{"formula": "reactant-side complex on the gas-phase pathway from HfI4 + Si(NH2)4 to Hf(NHSi(NH2)3)I3 + HI", "case": "singlet; second reactant: a molecular model of an amino group; surface modeled: silicon nitride", "xc": "PBE0-D3(BJ)//ωB97X-D3(BJ)", "remark": "not checked against measurements", "ΔH_298 with respect to the isolated reactants [kJ mol⁻¹]": -162.6}
{"formula": "NMe3 adsorbed on bare Ru(0001)", "case": "coverage 0.99 per nm², intact", "xc": "r2SCAN+rVV10", "Bader net charge on the adsorbed molecule or its fragments [e]": 0.07, "work function change upon adsorption [eV]": -1.23}
{"formula": "Cs/1H-MoSe2 monolayer with one upper-face Se monovacancy (one Cs atom, no substrate)", "xc": "RPBE on r2SCAN+rVV10 geometries", "remark": "the same calculation in r2SCAN+rVV10 missed its lab check", "binding energy at the most stable site, relative to the free atom (positive = bound) [eV]": 2.06, "relative energy of the permeation transition state (reference: isolated atom) [eV]": 7.58, "energy at the most stable site relative to an adatom on the pristine sheet [eV]": -1.06, "energy change from an adatom on the pristine sheet to the transition state for crossing the sheet [eV]": 8.59}
{"formula": "alpha-quartz SiO2", "sg": "P3221", "case": "Ga on Si's site next to interstitial H, charge -1, spin 1/2, about C1 symmetry, nucleus: O with 1 Si at 1.58 Å and 1 Ga at 1.84 Å, 1.84 Å from the atom with the most spin", "xc": "PBEsol on HSE06 geometries", "remark": "this charge is never the stable one", "isotropic ¹⁷O HFCC [MHz]": -63.0, "¹⁷O dipolar hyperfine coupling T (A∥ = a_iso + 2T) [MHz]": -13.2, "eQV_zz/h at the ¹⁷O nucleus [MHz]": -3.55, "net unpaired spin inside the atomic Voronoi polyhedron [electrons]": 0.087}
{"formula": "one In atom on free-standing monolayer 1H-TaS2 with one Ta vacancy", "xc": "r2SCAN+rVV10 on rev-vdW-DF2 geometries", "remark": "this method missed its lab check; noisy, as this method makes the sheet falsely magnetic", "binding energy at the most stable site, relative to the free atom (positive = bound) [eV]": 5.15, "energy at the most stable site relative to an adatom on the pristine sheet [eV]": -2.11}
{"formula": "W(110) with adsorbed SiCl4", "xc": "rev-vdW-DF2", "remark": "this method missed its lab check on binding energies", "harmonic-oscillator adsorption free energy at 10 Pa, 200 °C [eV]": 0.59, "harmonic-oscillator adsorption free energy at 10 Pa, 300 °C [eV]": 0.82, "harmonic-oscillator adsorption free energy at 10 Pa, 400 °C [eV]": 1.05}
{"formula": "low-density a-InGaZnO4 model with ρ = 5.24 g·cm⁻³", "case": "O atom (bonded to 2 Ga and 1 Zn at 1.86 to 1.97 Å), defect-free, quenched sample 1", "xc": "LAK on r2SCAN geometries", "remark": "such values missed their lab check; a learned potential made the glass", "¹⁷O C_Q [MHz]": 4.93}
{"formula": "gaseous ZrH2Cl", "case": "name: chlorodihydridozirconium", "xc": "ωB97M-V//ωB97X-D3(BJ)", "remark": "a structure keeps a stray imaginary mode", "energy of the relaxed cation relative to the cation at the neutral geometry [eV]": -0.46}
{"formula": "tetragonal BaTiO3", "sg": "P4mm", "case": "Ru on Ti's site", "xc": "HSE06", "remark": "the perfect host is probably unstable at 0 K; less sure for a partly filled d or f shell; the host's gap is unsure", "E(2+/+) - E_VBM [eV]": 0.59, "E_CBM - E(2+/+) [eV]": 2.77, "E(+/0) - E_VBM [eV]": 1.83, "E_CBM - E(+/0) [eV]": 1.54, "E(0/−) - E_VBM [eV]": 2.12, "E_CBM - E(0/−) [eV]": 1.24}
{"formula": "1st TS for Sc-N cleavage with HF2⁻(aq) as the etching species and the Sc(OH)2(H2O)-NHSc(OH)2(H2O) cluster standing in for ScN", "case": "3 further explicit waters, etchant at 1 mol/L, a path on which the metal first binds the new group; at this point: Sc-F forms", "xc": "B3LYP-D4/C-PCM", "scandium–nitrogen separation along the bond to the leaving group [Å]": 2.197, "imag. freq. (abs. value) [cm⁻¹]": 115, "forming Sc–F bond distance [Å]": 2.736, "forming bond–leaving group bond angle [degrees]": 144}
{"formula": "gas-phase dissociation Si(iBu)F2⁻ → Si(iBu)F + F⁻", "xc": "ωB97M-V//ωB97X-D3(BJ)", "remark": "not checked against measurements", "energy of dissociation at 0 K [eV]": 3.48}
{"formula": "amorphous 2:1:1 indium-gallium-zinc oxide", "case": "O atom (bonded to 1 In, 1 Ga and 1 Zn; 1.89 Å from the defect) at interstitial H (charge +1; as a hydroxyl; nearest metals In at 2.5 Å, Ga at 2.7 Å, In at 2.7 Å, In at 2.8 Å and In at 3.1 Å)", "xc": "HSE06 on r2SCAN geometries", "remark": "such values missed their lab check; a learned potential made the glass", "¹⁷O C_Q [MHz]": 3.90}